{"compound": "sodium uranium oxide (Na₂UO₄)", "space_group": "Cmmm", "method": "r2SCAN shifted to the HSE06 gap with spin–orbit coupling", "onset of direct absorption at 1 per μm [eV]": 4.27, "computed onset above band gap [eV]": 0.56, "onset of direct absorption at 10 per μm [eV]": 4.64, "direct absorption at 589 nm [per μm]": 0.00, "efficiency of an ideal solar cell 0.5 μm thick by direct absorption [%]": 0.2}
{"compound": "C₄H₁₂Co₂N₂O₈P₂", "space_group": "P1̄", "method": "r2SCAN+U+rVV10 shifted to the HSE06 gap", "onset of direct absorption at 1 per μm [eV]": 5.25, "computed onset above band gap [eV]": 0.11, "onset of direct absorption at 10 per μm [eV]": 6.45, "direct absorption at 589 nm [per μm]": 0.00, "efficiency of an ideal solar cell 0.5 μm thick by direct absorption [%]": 0.0}
{"compound": "C₂H₆N₆O₂", "space_group": "Cc", "method": "r2SCAN+rVV10 shifted to the HSE06 gap", "onset of direct absorption at 1 per μm [eV]": 4.13, "computed onset above band gap [eV]": 0.04, "onset of direct absorption at 10 per μm [eV]": 4.18, "direct absorption at 589 nm [per μm]": 0.00, "efficiency of an ideal solar cell 0.5 μm thick by direct absorption [%]": 0.0}
{"compound": "rubidium bismuth chloride (Rb₃Bi₂Cl₉)", "space_group": "P321", "method": "r2SCAN+rVV10 shifted to the HSE06 gap", "onset of direct absorption at 1 per μm [eV]": 3.97, "computed onset above band gap [eV]": 0.03, "onset of direct absorption at 10 per μm [eV]": 4.24, "direct absorption at 589 nm [per μm]": 0.00, "efficiency of an ideal solar cell 0.5 μm thick by direct absorption [%]": 0.0}
{"compound": "MnFe2Cl8", "space_group": "C2/m", "method": "r2SCAN+U+rVV10 shifted to the HSE06 gap", "onset of direct absorption at 1 per μm [eV]": 2.95, "computed onset above band gap [eV]": 0.05, "onset of direct absorption at 10 per μm [eV]": 3.14, "direct absorption at 589 nm [per μm]": 0.00, "efficiency of an ideal solar cell 0.5 μm thick by direct absorption [%]": 5.2}
{"compound": "Zn₄B₂S₆O₂₅", "space_group": "P3̄", "method": "r2SCAN shifted to the HSE06 gap", "onset of direct absorption at 1 per μm [eV]": 8.05, "computed onset above band gap [eV]": 1.07, "onset of direct absorption at 10 per μm [eV]": 8.56, "direct absorption at 589 nm [per μm]": 0.00, "efficiency of an ideal solar cell 0.5 μm thick by direct absorption [%]": 0.0}
{"compound": "CsBaErO3", "space_group": "Cmcm", "method": "r2SCAN shifted to the HSE06 gap", "remark": "4f levels left out", "onset of direct absorption at 1 per μm [eV]": 5.04, "computed onset above band gap [eV]": 0.65, "onset of direct absorption at 10 per μm [eV]": 5.70, "direct absorption at 589 nm [per μm]": 0.00, "efficiency of an ideal solar cell 0.5 μm thick by direct absorption [%]": 0.0}
{"compound": "sodium strontium cerium oxide (Na₂SrCeO₄)", "space_group": "P2/m", "method": "r2SCAN shifted to the HSE06 gap", "onset of direct absorption at 1 per μm [eV]": 4.40, "computed onset above band gap [eV]": 0.29, "onset of direct absorption at 10 per μm [eV]": 4.83, "direct absorption at 589 nm [per μm]": 0.00, "efficiency of an ideal solar cell 0.5 μm thick by direct absorption [%]": 0.0}